Simulation summary

HSE06 on r²SCAN geometries predicts that P63mc 4H-SiC with 1.56% substitution of Si by Al (7.6×10²⁰ cm⁻³) (neutral impurity under periodic boundary conditions, hexagonal-layer site surrounded by 4 C, site-symmetry group 3m, cell held at the undoped r2SCAN lattice, without spin-orbit coupling) (remark: not checked against measurements; another form is close in energy, and other methods may prefer it) has a valence band maximum relative to the Fermi level in the undoped crystal with the same hole density and a uniform neutralising background of 0.149 eV. r²SCAN on r²SCAN+rVV10 geometries predicts that 2H-WS2 (P63/mmc) with V on 2% of the W sites (3.7×10²⁰ cm⁻³) (bulk layered crystal, periodic array of neutral dopants, at the undoped r2SCAN+rVV10 lattice, no spin-orbit coupling) (remark: not checked against measurements) has a distance of the Fermi level below the top of the valence band when as many holes are added to the undoped host's rigid bands of 0.268 eV and a Fermi-level density of states N(EF) for the same number of holes in rigid host bands of 2.1e+21 per eV per cm³. TASK on r²SCAN geometries predicts that SiGe (F-43m) with Tl on 3.12% of the Si sites (7.3×10²⁰ cm⁻³) (ordered alloy, periodic array of neutral dopants, at the undoped r2SCAN lattice, no spin-orbit coupling) (remark: not checked against measurements) has a valence band maximum relative to the Fermi level in the undoped crystal with the same hole density and a uniform neutralising background of 0.329 eV. TASK on r²SCAN+rVV10 geometries predicts that Ta-doped 2H-WS2 (P63/mmc) with 3.12% of W sites substituted (5.7×10²⁰ cm⁻³) (neutral dopants periodically arranged in the layered bulk, cell fixed to the undoped r2SCAN+rVV10 one, spin-orbit interaction omitted) (remark: not checked against measurements) has a hole Fermi energy measured down from the top of the valence band of 0.336 eV and an εc − εF of 1.662 eV. HSE06 on r²SCAN geometries predicts that As-site-doped InAs (F-43m) with 5.6×10²⁰ Si atoms per cm³ (3.12% of that sublattice) (neutral dopants in a periodic supercell, lattice constants fixed at the undoped r2SCAN+rVV10 values, without SOC) (remark: not checked against measurements) has a hole Fermi energy measured down from the top of the valence band of 0.183 eV and an εc − εF of 0.552 eV. HSE06 on r²SCAN geometries gives GaAs (F-43m) with Ge on 6.25% of the As sites (1.4×10²¹ cm⁻³) (periodic array of neutral dopants, at the undoped r2SCAN lattice, no spin-orbit coupling) (remark: not checked against measurements) a hole Fermi energy measured down from the top of the valence band of 0.322 eV and an εc − εF of 1.547 eV. LAK on r²SCAN geometries gives 4H-SiC (space group P6₃mc) in which Ga replaces 2.08% of the Si atoms (1.0×10²¹ cm⁻³) (neutral impurity under periodic boundary conditions, hexagonal-layer site surrounded by 4 C, site-symmetry group 3m, cell held at the undoped r2SCAN lattice, without spin-orbit coupling) (remark: not checked against measurements; another form is close in energy, and other methods may prefer it) a hole Fermi energy measured down from the top of the valence band of 0.140 eV and an εc − εF of 3.126 eV. r²SCAN predicts that Si (Fd-3m) with Al on 0.781% of the Si sites (3.9×10²⁰ cm⁻³) (periodic array of neutral dopants, at the undoped r2SCAN lattice, no spin-orbit coupling) (remark: not checked against measurements) has a distance of the Fermi level below the top of the valence band when as many holes are added to the undoped host's rigid bands of 0.164 eV and a Fermi-level density of states N(EF) for the same number of holes in rigid host bands of 3.6e+21 per eV per cm³. LAK on r²SCAN+rVV10 geometries predicts that Nb-doped 2H-WS2 (P63/mmc) with 4.17% of W sites substituted (7.7×10²⁰ cm⁻³) (neutral dopants periodically arranged in the layered bulk, cell fixed to the undoped r2SCAN+rVV10 one, spin-orbit interaction omitted) (remark: not checked against measurements) has a valence band maximum relative to the Fermi level in the undoped crystal with the same hole density and a uniform neutralising background of 0.437 eV. r²SCAN gives Al-doped Si3Ge (P-4m2, 1.5×10²¹ cm⁻³, 4.17% of Si sites substituted) (ordered alloy, periodic array of neutral dopants, site beside 2 Si and 2 Ge, at the undoped r2SCAN lattice, site symmetry mm2, no spin-orbit coupling) (remark: not checked against measurements; another form is close in energy, and other methods may prefer it) a valence band maximum relative to the Fermi level in the undoped crystal with the same hole density and a uniform neutralising background of 0.428 eV. TASK on r²SCAN geometries predicts that Si-site-doped SiGe (F-43m) with 7.3×10²⁰ B atoms per cm³ (3.12% of that sublattice) (atomically ordered alloy, neutral dopants on a regular lattice, r2SCAN cell of the dopant-free crystal, SOC off) (remark: not checked against measurements) has a hole Fermi energy measured down from the top of the valence band of 0.328 eV and an εc − εF of 1.415 eV. TASK on r²SCAN geometries predicts that Si (Fd-3m) with In on 1.56% of the Si sites (7.7×10²⁰ cm⁻³) (periodic array of neutral dopants, at the undoped r2SCAN lattice, no spin-orbit coupling) (remark: not checked against measurements) has a distance of the Fermi level below the top of the valence band when as many holes are added to the undoped host's rigid bands of 0.290 eV and a Fermi-level density of states N(EF) for the same number of holes in rigid host bands of 4.2e+21 per eV per cm³. HSE06 on r²SCAN+rVV10 geometries predicts that Ta-doped 2H-WSe2 (P63/mmc) with 4.17% of W sites substituted (6.7×10²⁰ cm⁻³) (neutral dopants periodically arranged in the layered bulk, cell fixed to the undoped r2SCAN+rVV10 one, spin-orbit interaction omitted) (remark: not checked against measurements; the sampled k-points may miss some valleys) has a hole Fermi energy measured down from the top of the valence band of 0.276 eV and an εc − εF of 1.703 eV. LAK on r²SCAN geometries gives InAs (F-43m) with Zn on 3.12% of the In sites (5.6×10²⁰ cm⁻³) (periodic array of neutral dopants, at the undoped r2SCAN+rVV10 lattice, no spin-orbit coupling) (remark: not checked against measurements) a hole Fermi energy measured down from the top of the valence band of 0.172 eV and an εc − εF of 0.758 eV. HSE06 on r²SCAN+rVV10 geometries predicts that hexagonal MoTe2 (2H, P63/mmc) with 12.5% Nb occupancy of the Mo site (1.6×10²¹ Nb atoms/cm³) (neutral dopants periodically arranged in the layered bulk, cell fixed to the undoped r2SCAN+rVV10 one, spin-orbit interaction omitted) (remark: not checked against measurements) has a distance of the Fermi level below the top of the valence band when as many holes are added to the undoped host's rigid bands of 0.238 eV and a Fermi-level density of states N(EF) for the same number of holes in rigid host bands of 1.8e+22 per eV per cm³. TASK on r²SCAN geometries predicts that InP (F-43m) with Be on 1.56% of the In sites (3.1×10²⁰ cm⁻³) (periodic array of neutral dopants, at the undoped r2SCAN+rVV10 lattice, no spin-orbit coupling) (remark: not checked against measurements) has a distance of the Fermi level below the top of the valence band when as many holes are added to the undoped host's rigid bands of 0.116 eV and a Fermi-level density of states N(EF) for the same number of holes in rigid host bands of 4e+21 per eV per cm³. TASK on r²SCAN geometries gives As-site-doped InAs (F-43m) with 2.8×10²⁰ C atoms per cm³ (1.56% of that sublattice) (neutral dopants in a periodic supercell, lattice constants fixed at the undoped r2SCAN+rVV10 values, without SOC) (remark: not checked against measurements) a distance of the Fermi level below the top of the valence band when as many holes are added to the undoped host's rigid bands of 0.119 eV and a Fermi-level density of states N(EF) for the same number of holes in rigid host bands of 3.6e+21 per eV per cm³. HSE06 on r²SCAN geometries gives Ge-site-doped SiGe (F-43m) with 8.7×10²⁰ B atoms per cm³ (3.7% of that sublattice) (atomically ordered alloy, neutral dopants on a regular lattice, r2SCAN cell of the dopant-free crystal, SOC off) (remark: not checked against measurements) a distance of the Fermi level below the top of the valence band when as many holes are added to the undoped host's rigid bands of 0.323 eV and a Fermi-level density of states N(EF) for the same number of holes in rigid host bands of 4.3e+21 per eV per cm³. LAK on r²SCAN geometries gives In-site-doped InAs (F-43m) with 2.8×10²⁰ Cd atoms per cm³ (1.56% of that sublattice) (neutral dopants in a periodic supercell, lattice constants fixed at the undoped r2SCAN+rVV10 values, without SOC) (remark: not checked against measurements) a hole Fermi energy measured down from the top of the valence band of 0.108 eV and an εc − εF of 0.681 eV. r²SCAN gives InP (F-43m) with 6.25% of the In atoms replaced by Cd (1.2×10²¹ cm⁻³) (neutral dopants in a periodic supercell, lattice constants fixed at the undoped r2SCAN+rVV10 values, without SOC) (remark: not checked against measurements) a distance of the Fermi level below the top of the valence band when as many holes are added to the undoped host's rigid bands of 0.273 eV and a Fermi-level density of states N(EF) for the same number of holes in rigid host bands of 7.1e+21 per eV per cm³. r²SCAN gives Ga-substituted Si3Ge (P-4m2, 6.25% of Ge atoms replaced, dopant density 7.5×10²⁰ cm⁻³) (atomically ordered alloy, neutral dopants on a regular lattice, r2SCAN cell of the dopant-free crystal, SOC off) (remark: not checked against measurements) a hole Fermi energy measured down from the top of the valence band of 0.276 eV and an εc − εF of 0.792 eV. r²SCAN predicts that As-site-doped InAs (F-43m) with 5.6×10²⁰ C atoms per cm³ (3.12% of that sublattice) (neutral dopants in a periodic supercell, lattice constants fixed at the undoped r2SCAN+rVV10 values, without SOC) (remark: not checked against measurements) has a valence band maximum relative to the Fermi level in the undoped crystal with the same hole density and a uniform neutralising background of 0.181 eV. r²SCAN predicts that InAs (F-43m) with 6.25% of the In atoms replaced by Cd (1.1×10²¹ cm⁻³) (neutral dopants in a periodic supercell, lattice constants fixed at the undoped r2SCAN+rVV10 values, without SOC) (remark: not checked against measurements) has a hole Fermi energy measured down from the top of the valence band of 0.263 eV and an εc − εF of 0.408 eV. HSE06 on r²SCAN geometries gives Si-site-doped SiGe (F-43m) with 7.3×10²⁰ Al atoms per cm³ (3.12% of that sublattice) (atomically ordered alloy, neutral dopants on a regular lattice, r2SCAN cell of the dopant-free crystal, SOC off) (remark: not checked against measurements) a hole Fermi energy measured down from the top of the valence band of 0.282 eV and an εc − εF of 1.300 eV.